{"formula": "monoclinic hafnia", "case": "+1.8% shear strain between [100] and [010]", "xc": "GGA-PBE", "me* [mₑ]": 1.45}
{"formula": "GaAlSe3", "sg": "Cm", "xc": "PBE+D3", "me* [mₑ]": 0.18}
{"formula": "trigonal ordered SnBr0.5I1.5", "sg": "P3m1, No. 156", "xc": "BLYP+D3", "me* [mₑ]": 0.46}
{"formula": "tetragonal ordered Li0.5Na0.5TaO3", "sg": "P4/mmm, No. 123", "xc": "GGA-PBE", "remark": "doubtful", "me* [mₑ]": 0.41}
{"formula": "tetragonal F4KMnNa", "sg": "I4mm, No. 107", "xc": "GGA-PBEsol", "me* [mₑ]": 0.55}
{"formula": "orthorhombic BiO6Pb2Ta", "sg": "Pmm2, No. 25", "xc": "rev-vdW-DF2", "me* [mₑ]": 0.54}
{"formula": "trigonal ordered W0.5Mo0.5Se0.25Te1.75", "sg": "P3m1, No. 156", "case": "-1% biaxial strain in the (0001) plane", "xc": "optB88-vdW", "remark": "doubtful", "me* [mₑ]": 0.71}
{"formula": "α-Cs3Sb2Cl9", "sg": "P321", "case": "at 2 GPa", "xc": "revPBE+D3(BJ)", "me* [mₑ]": 0.44}
{"formula": "monoclinic ordered YTa0.5Nb0.5O4", "sg": "P2, No. 3", "xc": "r²SCAN", "me* [mₑ]": 3.78}
{"formula": "Sn3S2Se4", "sg": "P-3m1", "xc": "DFT-LDA", "me* [mₑ]": 0.34}
{"formula": "tetragonal CuGaI4", "sg": "I-4, No. 82", "case": "+0.75% biaxial strain in the (001) plane", "xc": "GGA-PBEsol", "remark": "doubtful", "me* [mₑ]": 0.83}
{"formula": "orthorhombic Al2InN3", "sg": "Cmc21, No. 36", "case": "-1% biaxial strain in the (001) plane", "xc": "GLLB-SC", "me* [mₑ]": 0.29}
{"formula": "ScLuAl2O6", "sg": "P-3m1", "xc": "r²SCAN", "me* [mₑ]": 2.22}
{"formula": "tetragonal ordered Mg0.5Zn0.5Cl2", "sg": "P-4m2, No. 115", "case": "+2% uniaxial strain along [110], other dimensions held", "xc": "rev-vdW-DF2", "me* [mₑ]": 0.44}
{"formula": "cubic perovskite lead metastannate", "sg": "Pm-3m, No. 221", "xc": "DFT-LDA", "me* [mₑ]": 0.26}
{"formula": "rhombohedral bismuth scandate", "sg": "R3c, No. 161", "case": "-1% biaxial strain in the (0001) plane", "xc": "GGA-PBE", "me* [mₑ]": 0.73}
{"formula": "rhombohedral Al2GaO6Sc", "sg": "R3, No. 146", "xc": "GGA-PBEsol", "me* [mₑ]": 0.44}
{"formula": "monoclinic CdMnS2", "sg": "Cm, No. 8", "xc": "GGA-PBEsol", "me* [mₑ]": 0.26}
{"formula": "orthorhombic ordered Sn0.75Si0.25O2", "sg": "Immm, No. 71", "case": "+2.25% biaxial strain in the (001) plane, other dimensions held", "xc": "GGA-PBE", "remark": "doubtful: the gap is so narrow that the bands may be inverted", "me* [mₑ]": 0.13}
{"formula": "monoclinic O8SnTi3", "sg": "C2/m, No. 12", "case": "-1.2% biaxial strain in the (001) plane", "xc": "DFT-LDA", "me* [mₑ]": 0.73}
{"formula": "scheelite-type AgTcO4", "sg": "I41/a", "case": "+1% uniaxial strain along [001]", "xc": "GGA-PBE", "me* [mₑ]": 1.18}
{"formula": "monoclinic ordered Sc0.25Ga0.5Al0.25N", "sg": "Pm, No. 6", "case": "+2% uniaxial strain along [010]", "xc": "revPBE", "me* [mₑ]": 0.26}
{"formula": "monoclinic ordered MgGe0.5Sn0.5N2", "sg": "Pc, No. 7", "case": "-1% biaxial strain in the (001) plane", "xc": "GGA-PBE", "me* [mₑ]": 0.20}
{"formula": "Ba3HfSn2O9", "sg": "P4/mmm", "case": "-0.5% uniaxial strain along [110]", "xc": "GGA-PBEsol", "me* [mₑ]": 0.25}